| formula | space group | system | theory | remark | result |
|---|---|---|---|---|---|
| V6Pd2CuAu | Amm2, #38 | uniaxial strain ∥ [001]: -3% | DFT-PBEsol | - | D(E) averaged from about 0.2 eV below to about 0.2 eV above EF 0.858 states/eV per atom; energy relative to the unstrained structure 3.043 meV atom⁻¹; σ (uniaxial, tension positive) -2.763 GPa |
| Ag2CuGeS4 | I-4, #82 | same cell size and shape as Ag2CuSiS4 | HSE12s | - | D(E) averaged from about 0.2 eV below to about 0.2 eV above EF 0.661 states/eV per atom |
| BaAuP | P63/mmc, #194 | - | WC | - | D(E) averaged from about 0.2 eV below to about 0.2 eV above EF 0.102 states/eV per atom |
| LaAgAu2 | I4/mmm, #139 | same cell size and shape as LaRhAu2 | DFT-r2SCAN | - | D(E) averaged from about 0.2 eV below to about 0.2 eV above EF 0.618 states/eV per atom; average electron speed at the Fermi level 4.913 10⁵ m/s |
| Ca3Al4Ga2 | P-62m, #189 | - | DFT-r2SCAN | doubtful | D(E) averaged from about 0.2 eV below to about 0.2 eV above EF 0.328 states/eV per atom |
| Pd2PtAl | P4/mmm, #123 | - | LAK | - | D(E) averaged from about 0.2 eV below to about 0.2 eV above EF 0.440 states/eV per atom; average electron speed at the Fermi level 7.262 10⁵ m/s |
| ScMoSnN | P-6m2, #187 | - | HISS | - | D(E) averaged from about 0.2 eV below to about 0.2 eV above EF 0.306 states/eV per atom |
| MgCuPtAl | F-43m, #216 | - | OFR2 | - | D(E) averaged from about 0.2 eV below to about 0.2 eV above EF 0.288 states/eV per atom; average electron speed at the Fermi level 10.73 10⁵ m/s |
| dimanganese boride | I4/mcm, #140 | -1% biaxial strain parallel to (100) | DFT-r2SCAN | - | D(E) averaged from about 0.2 eV below to about 0.2 eV above EF 0.738 states/eV per atom; energy relative to the unstrained structure 3.205 meV atom⁻¹; average in-plane stress (σxx + σyy)/2 (tensile > 0) -6.208 GPa |
| TaNi6Ga | P4/mmm, #123 | - | HISS+SOC | - | D(E) averaged from about 0.2 eV below to about 0.2 eV above EF 0.138 states/eV per atom |
| AgInSe | Cmcm, #63 | same cell size and shape as KInSe | DFT-HSE06 | - | D(E) averaged from about 0.2 eV below to about 0.2 eV above EF 0.173 states/eV per atom |
| RuCo3Ni2 | P3m1 | - | DFT-r2SCAN | - | D(E) averaged from about 0.2 eV below to about 0.2 eV above EF 0.861 states/eV per atom; near-EF spin polarization -33.50 %; maximum local spin moment 1.956 Bohr magnetons |
| Mg4LaAg | P4/mmm | - | DFT-HSE06 | doubtful | D(E) averaged from about 0.2 eV below to about 0.2 eV above EF 0.453 states/eV per atom |
| TiPt2Se4Te2 | P-3m1, #164 | uniaxial strain ∥ [11-20]: +2% | r2SCAN+rVV10 | - | D(E) averaged from about 0.2 eV below to about 0.2 eV above EF 0.304 states/eV per atom; near-EF spin polarization 66.24 %; maximum local spin moment 0.321 Bohr magnetons |
| BaPt2As | I-42d | at 1.5 GPa | DFT (LDA) | - | D(E) averaged from about 0.2 eV below to about 0.2 eV above EF 0.317 states/eV per atom |
| IrAg2Cu3 | P2/m, #10 | - | DFT-HSE06 | - | D(E) averaged from about 0.2 eV below to about 0.2 eV above EF 0.392 states/eV per atom |
| Sc3C2 | P-3m1 | - | DFT-r2SCAN | - | D(E) averaged from about 0.2 eV below to about 0.2 eV above EF 0.330 states/eV per atom |
| Ge3SiC4 | Pm, #6 | - | DFT-PBEsol | - | D(E) averaged from about 0.2 eV below to about 0.2 eV above EF 0.204 states/eV per atom |
| HfSnSe2Te2 | C2/m, #12 | +1% biaxial strain parallel to (100) | HSE12+SOC | - | D(E) averaged from about 0.2 eV below to about 0.2 eV above EF 0.327 states/eV per atom |
| Zr3S3SeTe2 | P31m, #157 | - | rev-vdW-DF2 | - | D(E) averaged from about 0.2 eV below to about 0.2 eV above EF 0.128 states/eV per atom |
| Ti2MoCu | P4/mmm, #123 | same cell size and shape as Ti2MoAl | DFT-PBEsol | - | D(E) averaged from about 0.2 eV below to about 0.2 eV above EF 0.978 states/eV per atom; average electron speed at the Fermi level 3.186 10⁵ m/s; unscreened plasma energy averaged over polarisation directions 4.476 eV; intraband plasma frequency ωp (E ∥ ab) 4.464 eV; c-axis unscreened plasma energy 4.499 eV; orientation-averaged ρλ product 9.137 10⁻¹⁶ Ω m² |
| AgTeF6 | Fm-3m, #225 | +0.8% biaxial strain parallel to (111) | MS-B86bl | - | D(E) averaged from about 0.2 eV below to about 0.2 eV above EF 0.186 states/eV per atom; energy relative to the unstrained structure 0.024 meV atom⁻¹; average in-plane stress (σxx + σyy)/2 (tensile > 0) 0.172 GPa |
| Fr2RhF5 | P4/mmm, #123 | (001) biaxial strain, ε∥ = -3%, ε⊥ = 0 | DFT (LDA) | - | D(E) averaged from about 0.2 eV below to about 0.2 eV above EF 0.806 states/eV per atom; near-EF spin polarization -34.62 %; maximum local spin moment 0.226 Bohr magnetons |
| TiCr2 | Fd-3m, #227 | shear strain of +1.12% between the [001] and [110] directions | DFT-HSE06 | - | D(E) averaged from about 0.2 eV below to about 0.2 eV above EF 0.330 states/eV per atom; energy relative to the unstrained structure 0.480 meV atom⁻¹; shear stress τ 1.087 GPa |
| Ti4TaV3Mn2 | Amm2 | +2% uniaxial strain along [100] | BEEF-vdW | - | D(E) averaged from about 0.2 eV below to about 0.2 eV above EF 1.552 states/eV per atom; energy relative to the unstrained structure 2.646 meV atom⁻¹; σ (uniaxial, tension positive) 3.016 GPa |
| AlB2-type magnesium diboride | P6/mmm, #191 | shear strain of +4.5% between the [1-100] and [11-20] directions | SCAN+rVV10 | - | D(E) averaged from about 0.2 eV below to about 0.2 eV above EF 0.209 states/eV per atom; average electron speed at the Fermi level 8.892 10⁵ m/s; energy relative to the unstrained structure 11.31 meV atom⁻¹; shear stress τ 8.361 GPa |
| IrAl3 | Pm-3n, #223 | - | SCAN | - | D(E) averaged from about 0.2 eV below to about 0.2 eV above EF 0.175 states/eV per atom |
| Zr4NiPd | I422 | - | DFT-HSE06 | - | D(E) averaged from about 0.2 eV below to about 0.2 eV above EF 0.726 states/eV per atom |
| MgPd2Ga | P63/mmc, #194 | - | DFT-PBEsol | - | D(E) averaged from about 0.2 eV below to about 0.2 eV above EF 0.422 states/eV per atom |
| Y2PtO2 | I4/mmm, #139 | - | DFT-HSE06 | doubtful | D(E) averaged from about 0.2 eV below to about 0.2 eV above EF 0.051 states/eV per atom |
| B3AlP3As | Amm2 | at 4.5 GPa | GFN1-xTB (tight binding) | - | D(E) averaged from about 0.2 eV below to about 0.2 eV above EF 0.006 states/eV per atom |
| Sc2Pd3Pt | R-3m | on the lattice of Sc2Co3Pt | DFT-HSE06 | - | D(E) averaged from about 0.2 eV below to about 0.2 eV above EF 0.482 states/eV per atom |